Task: estimate the r²SCAN result for URh2B2C [#139].
Answer: mean Bader basin volume (U) 18.8 Å³, mean Bader basin volume (Rh) 15.5 Å³, mean Bader basin volume (B) 5.3 Å³ and mean Bader basin volume (C) 13.4 Å³

Task: estimate the r²SCAN result for Ta5N6 [#193].
Answer: mean Bader basin volume (Ta) 10.8 Å³ and mean Bader basin volume (N) 11.2 Å³

Q: What does r²SCAN give for Mo2AlSi3 [P4mm]?
A: The mean Bader basin volume (Mo) is 16.7 Å³, the mean Bader basin volume (Al) is 6.6 Å³ and the mean Bader basin volume (Si) is 14.2 Å³.

Task: estimate the r²SCAN result for KRuAsO6 [#149].
Answer: mean Bader basin volume (K) 20.8 Å³, mean Bader basin volume (Ru) 9.8 Å³, mean Bader basin volume (As) 6.4 Å³ and mean Bader basin volume (O) 15.2 Å³

Q: What does r2SCAN+U give for BaMo3(BO3)4 [#5]?
A: The mean Bader basin volume (Ba) is 21.9 Å³, the mean Bader basin volume (Mo) is 12.1 Å³, the mean Bader basin volume (B) is 1.6 Å³ and the mean Bader basin volume (O) is 13.8 Å³.

Q: What does r²SCAN give for La6Rh3Cu [#11]?
A: The mean Bader basin volume (La) is 27.5 Å³, the mean Bader basin volume (Rh) is 32.5 Å³ and the mean Bader basin volume (Cu) is 31.0 Å³.

Q: What does r²SCAN give for LiMg2OsH7 [#194]?
A: The mean Bader basin volume (Li) is 3.8 Å³, the mean Bader basin volume (Mg) is 5.7 Å³, the mean Bader basin volume (Os) is 20.4 Å³ and the mean Bader basin volume (H) is 9.4 Å³.

Q: What does r²SCAN give for Sc6Si2BiSe3 [#12]?
A: The mean Bader basin volume (Sc) is 11.7 Å³, the mean Bader basin volume (Si) is 31.1 Å³, the mean Bader basin volume (Bi) is 36.1 Å³ and the mean Bader basin volume (Se) is 30.8 Å³.

Q: What does r²SCAN give for Ni2InSn [#59]?
A: The mean Bader basin volume (Ni) is 14.6 Å³, the mean Bader basin volume (In) is 19.4 Å³ and the mean Bader basin volume (Sn) is 19.9 Å³.

Q: What does r²SCAN give for Sr6YAl(BO3)6 [R-3]?
A: The mean Bader basin volume (Sr) is 16.3 Å³, the mean Bader basin volume (Y) is 12.2 Å³, the mean Bader basin volume (Al) is 3.2 Å³, the mean Bader basin volume (B) is 1.5 Å³ and the mean Bader basin volume (O) is 14.8 Å³.

Q: What does r²SCAN give for SrMg2S3 [P-3m1]?
A: The mean Bader basin volume (Sr) is 17.6 Å³, the mean Bader basin volume (Mg) is 6.0 Å³ and the mean Bader basin volume (S) is 31.5 Å³.

Task: estimate the r²SCAN result for Cs2Na2IrO4 [#12].
Answer: mean Bader basin volume (Cs) 32.2 Å³, mean Bader basin volume (Na) 8.3 Å³, mean Bader basin volume (Ir) 20.2 Å³ and mean Bader basin volume (O) 15.9 Å³

Task: estimate the r²SCAN result for Ti3Mo3Ga2 [#155].
Answer: mean Bader basin volume (Ti) 10.7 Å³, mean Bader basin volume (Mo) 19.0 Å³ and mean Bader basin volume (Ga) 17.4 Å³

Task: estimate the r²SCAN result for Cs2KHfOF5 [#107].
Answer: mean Bader basin volume (Cs) 35.2 Å³, mean Bader basin volume (K) 18.4 Å³, mean Bader basin volume (Hf) 10.1 Å³, mean Bader basin volume (O) 18.9 Å³ and mean Bader basin volume (F) 16.3 Å³

Task: estimate the r2SCAN+rVV10 result for C12H20N4O12P4 [#2].
Answer: mean Bader basin volume (C) 9.6 Å³, mean Bader basin volume (H) 4.3 Å³, mean Bader basin volume (P) 3.0 Å³, mean Bader basin volume (O) 17.4 Å³ and mean Bader basin volume (N) 13.6 Å³

Task: estimate the r²SCAN result for Hf2Mn2Ga [#127].
Answer: mean Bader basin volume (Hf) 15.8 Å³, mean Bader basin volume (Mn) 17.0 Å³ and mean Bader basin volume (Ga) 20.3 Å³

Q: What does r²SCAN give for LiBa3PtO6 [#167]?
A: The mean Bader basin volume (Li) is 3.6 Å³, the mean Bader basin volume (Ba) is 22.9 Å³, the mean Bader basin volume (Pt) is 11.6 Å³ and the mean Bader basin volume (O) is 14.4 Å³.

Q: What does r2SCAN+U give for CuCrTaO6 [#102]?
A: The mean Bader basin volume (Cu) is 7.9 Å³, the mean Bader basin volume (Cr) is 6.7 Å³, the mean Bader basin volume (Ta) is 8.9 Å³ and the mean Bader basin volume (O) is 11.6 Å³.

Q: What does r2SCAN+rVV10 give for C17H16F2O2 [#2]?
A: The mean Bader basin volume (C) is 9.9 Å³, the mean Bader basin volume (H) is 6.5 Å³, the mean Bader basin volume (O) is 16.8 Å³ and the mean Bader basin volume (F) is 15.8 Å³.

Q: What does r²SCAN give for HfBi [#63]?
A: The mean Bader basin volume (Hf) is 18.3 Å³ and the mean Bader basin volume (Bi) is 31.0 Å³.

Task: estimate the r2SCAN+rVV10 result for Bi4(P2Se6)3 [#2].
Answer: mean Bader basin volume (Bi) 24.0 Å³, mean Bader basin volume (P) 14.7 Å³ and mean Bader basin volume (Se) 30.9 Å³

Q: What does r²SCAN give for VCoRhZn [#99]?
A: The mean Bader basin volume (V) is 9.3 Å³, the mean Bader basin volume (Co) is 13.0 Å³, the mean Bader basin volume (Rh) is 16.8 Å³ and the mean Bader basin volume (Zn) is 11.6 Å³.

Task: estimate the r2SCAN+U result for CaTiW(PO4)3 [#9].
Answer: mean Bader basin volume (Ca) 13.3 Å³, mean Bader basin volume (Ti) 8.1 Å³, mean Bader basin volume (W) 11.3 Å³, mean Bader basin volume (P) 2.8 Å³ and mean Bader basin volume (O) 16.2 Å³

Q: What does r²SCAN give for Cr3GaC2 [#194]?
A: The mean Bader basin volume (Cr) is 9.1 Å³, the mean Bader basin volume (Ga) is 17.9 Å³ and the mean Bader basin volume (C) is 10.2 Å³.

Q: What does r2SCAN+rVV10 give for Mn2PS6 [P-31m]?
A: The mean Bader basin volume (Mn) is 8.9 Å³, the mean Bader basin volume (P) is 10.0 Å³ and the mean Bader basin volume (S) is 22.4 Å³.

Q: What does r²SCAN give for BaMg2Ag2 [#139]?
A: The mean Bader basin volume (Ba) is 30.6 Å³, the mean Bader basin volume (Mg) is 15.6 Å³ and the mean Bader basin volume (Ag) is 37.7 Å³.

Q: What does r²SCAN give for V6CrFe [#65]?
A: The mean Bader basin volume (V) is 12.0 Å³, the mean Bader basin volume (Cr) is 14.1 Å³ and the mean Bader basin volume (Fe) is 15.8 Å³.

Q: What does r²SCAN give for NbV2Mo2 [#166]?
A: The mean Bader basin volume (Nb) is 15.3 Å³, the mean Bader basin volume (V) is 11.8 Å³ and the mean Bader basin volume (Mo) is 18.3 Å³.

Task: estimate the r²SCAN result for PrRuSi2 [#11].
Answer: mean Bader basin volume (Pr) 20.1 Å³, mean Bader basin volume (Ru) 20.3 Å³ and mean Bader basin volume (Si) 17.2 Å³

Task: estimate the r²SCAN result for MgRh6Zn [#12].
Answer: mean Bader basin volume (Mg) 4.8 Å³, mean Bader basin volume (Rh) 15.9 Å³ and mean Bader basin volume (Zn) 10.4 Å³

Task: estimate the r2SCAN+U result for BiMnSbO6 [#102].
Answer: mean Bader basin volume (Bi) 13.8 Å³, mean Bader basin volume (Mn) 8.8 Å³, mean Bader basin volume (Sb) 9.4 Å³ and mean Bader basin volume (O) 13.3 Å³

Task: estimate the r2SCAN+rVV10 result for Na8Bi2Se [#71].
Answer: mean Bader basin volume (Na) 11.6 Å³, mean Bader basin volume (Bi) 75.1 Å³ and mean Bader basin volume (Se) 58.7 Å³